A15 Nb3Al was studied in r2SCAN, where its modulus of elasticity in shear equals 32 GPa and its Young's modulus of elasticity equals 90 GPa.